Computed values

NbLaSe4 [I41/a, No. 88] / TM / effective mass of electrons 1.55 m₀
HgMgNa2F6 [R3, No. 146] / LDA / effective mass of electrons 0.62 m₀